Simulation summary

Crystal & Method & Remark & Minimum adsorbate–surface O–Ru distance [angstrom] & Minimum adsorbate–surface C–Ru distance [angstrom] & d_O–C of the adsorbed species [angstrom] & Length of the longest C-F bond within the adsorbed species [angstrom] \\
\hline
CF2O adsorbed on Ru(0001) & rev-vdW-DF2 & some starts fell apart, so it may be short-lived & 2.17 & 2.11 & 1.38 & 1.39 \\